DFT results

With r2SCAN+rVV10, we obtain for ScInS3 in Cmc21 a density of 3.65 g/cm³, an energy above competing phases of 52 meV/atom and a cohesive energy of 4.66 eV/atom.